At the r2SCAN level, hexagonal Hf6Sb2As (P-62m) shows a nearest neighbours (Hf–As) of 2.67 Å and a nearest neighbours (Hf–Sb) of 2.89 Å.
At the r²SCAN+rVV10 level, tetragonal BaGeP2 (I-42d) shows a nearest neighbours (Ge–P) of 2.33 Å and a nearest neighbours (Ba–P) of 3.23 Å.
According to r2SCAN, Fe2Co3Ir2 (C2/m) has a nearest neighbours (Fe–Co) of 2.46 Å and a nearest neighbours (Co–Ir) of 2.59 Å.
According to r2SCAN, Ca3PtZn (P21/c) has a nearest neighbours (Pt–Zn) of 2.54 Å and a nearest neighbours (Ca–Pt) of 2.88 Å.
At the r2SCAN level, monoclinic Cr3FeAs4 (P2/m) shows a nearest neighbours (Cr–As) of 2.55 Å and a nearest neighbours (Fe–As) of 2.55 Å.
According to r2SCAN, rhombohedral Ag2Au3F6 (R-3c) has a nearest neighbours (Au–F) of 2.00 Å and a nearest neighbours (Ag–F) of 2.38 Å.
At the r2SCAN level, YZr5N4 (C2/m) shows a nearest neighbours (Zr–N) of 2.24 Å and a nearest neighbours (Y–N) of 2.34 Å.
According to r²SCAN+rVV10, triclinic MgSb6S8I4 (P-1) has a nearest neighbours (Sb–S) of 2.47 Å, a nearest neighbours (Mg–S) of 2.60 Å and a nearest neighbours (Sb–I) of 3.03 Å.